With r2SCAN meta-GGA, we obtain for an In atom (neighbours O at 2.08, 2.16, 2.22, 2.24 and 2.31 Å; H at 1.96 Å; nearest metal In at 3.04 Å; 1.96 Å from the defect) at an O vacancy holding one H (charge +1; as H on metal; the missing O was bonded to 3 In and 1 Ga; nearest metals In at 2.0 Å, In at 2.2 Å, In at 2.3 Å, Ga at 2.9 Å and In at 3.7 Å) in amorphous In-Ga-O with In:Ga = 3:1 (remark: such values missed their lab check, which had only other elements; a learned potential made the glass) a ¹¹⁵In quadrupolar coupling constant C_Q of -201 MHz and an EFG asymmetry parameter η of 0.31. With r2SCAN+rVV10, we obtain for the band of the antisymmetric C-H stretch of CH3 bonded to N (the lower in wavenumber of 2 such; 5 modes per cell) at the reacting site before the step O-Hf(C5H5)(NMe2)2* → O-HfH(C5H5)(NMe2)* + MeN=CH2 (earlier: HfCp(NMe2)3 binds at O-H and loses NMe2 as HNMe2) on alpha-cristobalite SiO2 (101) surface carrying 4.9 × 10¹⁴ single silanols/cm² (lateral cell size 1.6 nm²) a ⟨d⟩ of the stretching bonds of 1.100 Å and a Cartesian spring constant between the bonded atoms along the internuclear axis of 27.9 eV/Å².